compound & space group & case & functional & energy relative to the P21/m ordering with 40% unlike pairs [meV/atom] \\
\hline
HfSnO4 & P21/m & P21/m order with 60% unlike pairs & SevenNet-l3i5 (machine-learned potential) & 10.98 \\